Computed values

| crystal | space group | method | remark | highest-frequency Γ mode without LO–TO splitting [1/cm] |
|---|---|---|---|---|
| trigonal TlCdRhF₆ | P312 | r²SCAN | without LO-TO splitting | 505 |